monoclinic Ta2NbGeSi5 [C2] by r²SCAN → mean bond length between the Nb site and its 10 nearest neighbours 2.716 Å
monoclinic NbTiGeSi3 [C2] by r²SCAN → mean bond length between the Nb site and its 10 nearest neighbours 2.725 Å